{"compound": "PdTe2", "space_group": "P-3m1", "system": "Be substituting for Pd, 1 in 9", "method": "HSE06", "energy of substitution [eV]": 1.33}
{"compound": "SiSe₂", "space_group": "P2₁/c", "system": "chlorine incorporated on the selenium sublattice (site 3 of 4), 1 in every 32 substituted", "method": "r²SCAN+D3(BJ)", "energy of substitution [eV]": 0.51}
{"compound": "TiS", "space_group": "P-6m2", "system": "Au substituting for Ti, 1 in 18", "method": "HSE06", "remark": "doubtful: it includes the strain energy of another functional's geometry", "energy of substitution [eV]": 5.09}
{"compound": "Ta₃PbS₆", "space_group": "P6₃/mcm", "system": "niobium incorporated on the tantalum sublattice (site 1 of 2), 1 in every 12 substituted", "method": "r2SCAN", "energy of substitution [eV]": -0.17}
{"compound": "ε-Fe₅Al₈", "system": "antimony incorporated on the aluminum sublattice (12-fold site), 1 in every 16 substituted", "method": "r2SCAN", "remark": "doubtful: it includes the strain energy of another functional's geometry", "energy of substitution [eV]": 2.41}
{"compound": "chalcopyrite AgInS₂", "space_group": "I4̄2d", "system": "cadmium incorporated on the silver sublattice, 1 in every 8 substituted", "method": "vdW-DF3-opt2", "remark": "doubtful: it includes the strain energy of another functional's geometry", "energy of substitution [eV]": -0.19}
{"compound": "ZnMoO4", "space_group": "C2/m", "system": "F substituting for O (site 3 of 5), 1 in 16", "method": "BEEF-vdW", "remark": "doubtful: it includes the strain energy of another functional's geometry", "energy of substitution [eV]": 0.49}
{"compound": "MgBeSi₂P₄", "space_group": "I4̄", "system": "cadmium incorporated on the magnesium sublattice, 1 in every 4 substituted", "method": "PBEsol", "energy of substitution [eV]": 0.76}
{"compound": "ScTiNi₄Al₂", "space_group": "P4/mmm", "system": "zirconium incorporated on the titanium sublattice, 1 in every 4 substituted", "method": "r2SCAN", "energy of substitution [eV]": 0.23}
{"compound": "SrFe2PAs", "space_group": "I4mm", "system": "Pb substituting for As, 1 in 5", "method": "WC", "remark": "doubtful: it includes the strain energy of another functional's geometry", "energy of substitution [eV]": 2.55}
{"compound": "ordered SnS₁.₅Te₀.₅", "space_group": "P3m1", "system": "antimony incorporated on the tellurium sublattice, 1 in every 4 substituted", "method": "TM", "remark": "doubtful: it includes the strain energy of another functional's geometry", "energy of substitution [eV]": 0.48}
{"compound": "Hf₂S", "space_group": "P6₃/mmc", "system": "copper incorporated on the hafnium sublattice, 1 in every 16 substituted", "method": "r2SCAN", "energy of substitution [eV]": 1.68}